First-principles data

[DFT (PBEsol)] La₃Ge (space group I4/mmm, tetragonal), in the La₃Sn lattice: resistivity times mean free path, ρλ (along c) = 13.17 10⁻¹⁶ Ω m²
[DFT (r2SCAN)] Au₂InSn₂Sb (space group P4̄m2, tetragonal): resistivity times mean free path, ρλ (along c) = 12.53 10⁻¹⁶ Ω m²
[DFT (r2SCAN)] Mg₃Zn₂In (space group P4/mmm, tetragonal): resistivity times mean free path, ρλ (along c) = 8.061 10⁻¹⁶ Ω m²
[SOGGA] Ti₃In (space group I4/mmm, tetragonal) (remark: doubtful): resistivity times mean free path, ρλ (along c) = 42.20 10⁻¹⁶ Ω m²
[DFT (r2SCAN)] CaAgGaAl₂ (space group I4mm, tetragonal): resistivity times mean free path, ρλ (along c) = 14.74 10⁻¹⁶ Ω m²
[DFT (PBEsol)] Y₄Sc (space group I4/m, tetragonal), in the La₄Sc lattice: resistivity times mean free path, ρλ (along c) = 10.70 10⁻¹⁶ Ω m²
[DFT (r2SCAN)] BaPtGa (space group P6₃/mmc, hexagonal), in the SrPtGa lattice: resistivity times mean free path, ρλ (along c) = 16.91 10⁻¹⁶ Ω m²
[DFT (r2SCAN)] LaGe₂Al₂ (space group I4/mmm, tetragonal): resistivity times mean free path, ρλ (along c) = 9.789 10⁻¹⁶ Ω m²